First-principles data

We ran BEEF-vdW on Na2HgBr2Cl2 in Cmmm, orthorhombic and found that its highest zone-centre vibration of the computed cell is 166.9 cm⁻¹. When Ca2Zn in I4/mcm, tetragonal is calculated with HSE06 (remark: doubtful: the k-mesh, or the interpolation on it, may be too coarse), the highest zone-centre vibration of the computed cell is 168.9 cm⁻¹. We ran PBEsol on RbKCu2O2 in Amm2 and found that its highest zone-centre vibration of the computed cell is 622.8 cm⁻¹ and its energy of mixing from KCuO and RbCuO in the Cmcm structure is 5.302 meV/atom.